Computed values

crystal, space group, system, method, remark, result
ScSb3Se4Te2, Cm, -, r2SCAN+D3(BJ), -, electron effective mass 0.31 m0
PtCo2Pd, P4mm, on the lattice of FeCo2Pd, r2SCAN, doubtful: it relaxed to a cell whose proportions differ from the given one's by over 8%, net magnetization 1.14 μB/atom
AlB3P2Sb2, Cmm2, -, HSE06, doubtful, theoretical minimum direct band gap 0.356 eV
ScPd2Ag, P4/mmm, lattice parameters set to ScPd2Cu values, PET-OMat-S (machine-learned potential), -, lowest optical phonon frequency at Γ (imaginary shown as negative) 142.3 cm⁻¹
LiBaSb, P-6m2, -, PBEsol, -, electron effective mass 0.14 m0
Tl2FBr, R-3m, -, SG4, -, harmonic mean of the directional hole effective masses 0.321 m0; Hill shear modulus 7.12 GPa; Hill-averaged Young's modulus 19.62 GPa; single-crystal elastic constant C11 35.27 GPa; single-crystal elastic constant C12 22.44 GPa
Pd2Te2SeS, Pm, -, r2SCAN, -, electronic density of states near the Fermi level (within about 0.2 eV) 0.416 states/eV per atom; free-carrier plasma energy averaged over all directions 4.063 eV; orientation-averaged ρλ product 18.25 10⁻¹⁶ Ω m²
LaRh2NiB, P4/mmm, -, HSE06, -, lowest optical phonon frequency at Γ (imaginary shown as negative) 98.33 cm⁻¹
Al2Ga2N3As, P3m1, -, r2SCAN, -, mass per unit volume 4.793 g/cm^3; avg. NN distance r_NN 1.991 Å; cell parameter a 3.330 Å; unit cell dimension c 11.20 Å; mean bond length between the N site and its 4 nearest neighbours 1.986 Å
Pd3Si, Pm-3m, -, r2SCAN, without LO-TO splitting, highest optical phonon frequency at Γ 242 cm⁻¹
Mg2ScZn, F-43m, -, PET-OMat-S (machine-learned potential), -, lowest optical phonon frequency at Γ (imaginary shown as negative) 133.0 cm⁻¹
Y2Pt3AuAl2, P3m1, -, PET-OMat-S (machine-learned potential), -, lowest optical phonon frequency at Γ (imaginary shown as negative) 61.96 cm⁻¹
BaSrPtO3, C2/m, -, PBEsol, -, shear sound speed (polycrystalline) 2.537 km/s; Debye temperature (elastic) 334.2 K
TaAu, P4/nmm, -, r2SCAN+SOC, -, average v_F 5.318 10⁵ m/s
Pt4Au, C2/m, -, LDA, -, atomic volume 15.1 Å^3/atom
Rb3ClBr2, P-3m1, lattice parameters set to Cs3ClBr2 values, LDA, -, lowest optical phonon frequency at Γ (imaginary shown as negative) 40.24 cm⁻¹